Within GGA-PBEsol, the chromium diarsenide (010) surface [Cmc2₁] (slab thickness = 5.7 Å) is found to have a highest spin moment of any atom of 0.959 μB.
MgHgPbGeAs₄ [C2] was studied in r²SCAN, where its ΔE_mix vs. I4̄ MgHgPb₂As₄ and I4̄ MgHgGe₂As₄ equals 5.359 meV/atom.
Within HSE, the (11-20) surface of Li3CuCl4 [R3m] (3.8 Å film) is found to have a computed E_g^dir of 5.027 eV.
Within PET-OMat-S (machine-learned potential), Ru₂NiAl₂ [I4mm] is found to have a bulk modulus B of 192 GPa.